{"formula": "ZrGa2-type TiAl₂", "case": "neutral titanium vacancy defect, titanium-rich, 36 atoms/cell", "xc": "PET-OMat-S (machine-learned potential)", "formation energy [eV]": 2.01}
{"formula": "ordered MoS₁.₅Se₀.₅", "sg": "Pmn2₁", "case": "neutral molybdenum vacancy defect (next to 3 S and 3 Se), 24-site supercell, all Δμ = 0 relative to the elemental phases", "xc": "PBE+D3(BJ)", "formation energy [eV]": 5.83}
{"formula": "ordered Hf₀.₅Ti₀.₅Si₂", "sg": "Amm2", "case": "neutral silicon vacancy defect (site 3 of 4), 30-site supercell, all Δμ = 0 relative to the elemental phases", "xc": "PBEsol", "formation energy [eV]": 1.61}
{"formula": "Ta2NbIr", "sg": "Fm-3m", "case": "neutral Ir vacancy, 32-atom cell, from the pure elements", "xc": "r2SCAN", "formation energy [eV]": 5.16}
{"formula": "Cu2CoSnS4", "sg": "I-42m", "case": "neutral Sn vacancy, 32-atom cell, from the pure elements", "xc": "LDA", "remark": "doubtful: it includes the strain energy of another functional's geometry", "formation energy [eV]": 2.17}
{"formula": "In3GaSe3S", "sg": "P3m1", "case": "neutral In vacancy (site 1 of 3), 32-atom cell, from the pure elements", "xc": "PBE+D3(BJ)", "formation energy [eV]": 2.46}
{"formula": "BiSbSeTe₂", "case": "neutral bismuth vacancy defect in a sheet, 35-site supercell, all Δμ = 0 relative to the elemental phases", "xc": "PBEsol", "remark": "doubtful: it includes the strain energy of another functional's geometry", "formation energy [eV]": 3.13}
{"formula": "NiSi₃P₄", "sg": "I4̄2m", "case": "neutral nickel-on-phosphorus antisite, 32-site supercell, all Δμ = 0 relative to the elemental phases", "xc": "PBEsol", "formation energy [eV]": 1.40}
{"formula": "tetragonal PbTiO₃", "case": "neutral oxygen vacancy defect (2-fold site), biaxially strained by +0.5% in the (001) plane, supercell of 30 atoms, pure-element chemical potentials", "xc": "PBE", "formation energy [eV]": 4.74}
{"formula": "body-centered cubic Au", "case": "neutral interstitial hydrogen, 32-site supercell, all Δμ = 0 relative to the elemental phases", "xc": "PBE", "formation energy [eV]": 0.89}
{"formula": "CaZrTa₂O₈", "sg": "C2", "case": "neutral tantalum vacancy defect (site 2 of 2), 24-site supercell, all Δμ = 0 relative to the elemental phases", "xc": "PBEsol", "remark": "doubtful", "formation energy [eV]": 16.60}
{"formula": "ZnAl₃C₃", "sg": "R3m", "case": "neutral interstitial nitrogen, 28-site supercell, all Δμ = 0 relative to the elemental phases", "xc": "PET-OMAD-S (machine-learned potential)", "formation energy [eV]": -0.47}
{"formula": "Zr₂As₃Se", "sg": "P4mm", "case": "neutral arsenic-on-selenium antisite, 24-site supercell, all Δμ = 0 relative to the elemental phases", "xc": "PET-OMat-S (machine-learned potential)", "formation energy [eV]": 0.64}
{"formula": "MgCdZn₄O₆", "sg": "P2/m", "case": "neutral magnesium-on-zinc antisite (site 2 of 2), 24-site supercell, all Δμ = 0 relative to the elemental phases", "xc": "MACE-MPA-0 (machine-learned potential)", "formation energy [eV]": -2.84}
{"formula": "W₂Mo₂S₃Se₅", "sg": "P3m1", "case": "neutral molybdenum-on-tungsten antisite (site 1 of 2), 36-site supercell, all Δμ = 0 relative to the elemental phases", "xc": "rVV10", "formation energy [eV]": -0.33}
{"formula": "CoNiAl2", "sg": "Pmma", "case": "neutral Al-on-Ni antisite, 32-atom cell, from the pure elements", "xc": "PBEsol", "formation energy [eV]": 1.59}
{"formula": "Bi2BrI5", "sg": "Cm", "case": "neutral Br-on-I antisite (site 1 of 3), 24-atom cell, from the pure elements", "xc": "MACE-MPA-0+D3(BJ) (machine-learned potential)", "formation energy [eV]": -0.28}
{"formula": "Sc₂YGaN₄", "sg": "Pmmm", "case": "neutral gallium vacancy defect, 32-site supercell, all Δμ = 0 relative to the elemental phases", "xc": "PBEsol", "formation energy [eV]": 5.79}
{"formula": "HfTe₂", "sg": "P3̄m1", "case": "neutral hafnium vacancy defect, hafnium-rich, 27 atoms/cell", "xc": "PBE+D3(BJ)", "formation energy [eV]": 4.17}
{"formula": "CaLaAlO₄", "sg": "I4mm", "case": "neutral calcium vacancy defect, 35-site supercell, all Δμ = 0 relative to the elemental phases", "xc": "PBE", "formation energy [eV]": 8.02}
{"formula": "VBrCl", "sg": "Cm", "case": "neutral bromine vacancy defect, 36-site supercell, all Δμ = 0 relative to the elemental phases", "xc": "PET-OMat-S+D3(BJ) (machine-learned potential)", "remark": "doubtful: it relaxed to a cell whose proportions differ from the given one's by over 8%", "formation energy [eV]": 3.71}
{"formula": "V₂AlC MAX phase", "case": "neutral vanadium vacancy defect, 32-site supercell, all Δμ = 0 relative to the elemental phases", "xc": "PBEsol", "formation energy [eV]": 4.03}
{"formula": "Mg3Zn2O5", "sg": "C2/m", "case": "neutral O vacancy (next to 2 Mg and 4 Zn), 30-atom cell, from the pure elements", "xc": "PBEsol", "formation energy [eV]": 4.95}
{"formula": "BaB6", "sg": "R-3m", "case": "neutral C interstitial, under +3% of biaxial strain in the (111) plane, 28-atom cell, Ba-rich", "xc": "PBEsol", "formation energy [eV]": 3.31}